Calculated properties

AgPdTe (space group P4/nmm, tetragonal)
functional: r2SCAN
mean atomic volume: 21 Å3/atom

Mg2ScSe3 (space group C2/m, monoclinic)
functional: r2SCAN
mean atomic volume: 21 Å3/atom

AtSSb (space group Pnma, orthorhombic)
functional: r2SCAN+rVV10
mean atomic volume: 31 Å3/atom

C2Cs2CuO6 (space group C2/m, monoclinic)
functional: r2SCAN
mean atomic volume: 17 Å3/atom

AgCaLaPd (space group F-43m, cubic)
functional: r2SCAN
mean atomic volume: 25 Å3/atom

C15H14BrN2O3V (space group Pc, monoclinic)
functional: r2SCAN+rVV10
mean atomic volume: 10 Å3/atom

Ti4MnPd (space group P4/mmm)
functional: r2SCAN
mean atomic volume: 16 Å3/atom

MoNbVW (space group F-43m, cubic)
functional: r2SCAN
mean atomic volume: 16 Å3/atom

FeMgY2 (space group P4/mmm, tetragonal)
functional: r2SCAN
mean atomic volume: 25 Å3/atom

Ag2CaF4 (space group Cmmm, orthorhombic)
functional: r2SCAN
mean atomic volume: 17 Å3/atom

AuS2Sc (space group P2/c, monoclinic)
functional: r2SCAN
mean atomic volume: 22 Å3/atom

Nb4Rh (space group Fmmm, orthorhombic)
functional: r2SCAN
mean atomic volume: 17 Å3/atom

CaCu5In2 (space group Immm, orthorhombic)
functional: r2SCAN
mean atomic volume: 18 Å3/atom

Sc2Sn5 (space group Pmmn, orthorhombic)
functional: r2SCAN
mean atomic volume: 24 Å3/atom

C9H5Cl2NO (space group P2/c, monoclinic)
functional: r2SCAN+rVV10
mean atomic volume: 11 Å3/atom

Tl3CeTe3 (space group P21/m)
functional: r2SCAN+rVV10
mean atomic volume: 38 Å3/atom

AsO5PuRb (space group C2/c, monoclinic)
functional: r2SCAN
mean atomic volume: 17 Å3/atom

V5Ga3 (space group I-4m2)
functional: r2SCAN
mean atomic volume: 14 Å3/atom

Ni9AlGe2 (space group P4/mmm)
functional: r2SCAN
mean atomic volume: 11 Å3/atom

C10H6Cl6CuN2 (space group C2/c, monoclinic)
functional: r2SCAN+rVV10
mean atomic volume: 14 Å3/atom

AsPdSe3 (space group P21/m, monoclinic)
functional: r2SCAN+rVV10
mean atomic volume: 22 Å3/atom

CuNpO8Sc2 (space group C2/m, monoclinic)
functional: r2SCAN+U
remark: Its Cu is formally divalent, but has no moment here. Opposed spins weren't tried, and may lie lower and have a far wider gap, so this state and its values may be false
mean atomic volume: 12 Å3/atom

HNbS2 (space group R3m, rhombohedral)
functional: r2SCAN+rVV10
mean atomic volume: 15 Å3/atom

AuBiCaSr (space group F-43m, cubic)
functional: r2SCAN+rVV10
mean atomic volume: 29 Å3/atom